Calculated properties

Formula & Method & Smallest bond length between C of the adsorbate and W of the surface [Å] & Smallest bond length between N of the adsorbate and W of the surface [Å] & Longest carbon-nitrogen bond length in the adsorbate [Å] & Internal N-N bond length of the adsorbate [Å] \\
\hline
CH$_3$N(CH)NH$_2$ on the (110) surface of tungsten & rev-vdW-DF2 & 2.14 & 2.20 & 1.49 & 1.46 \\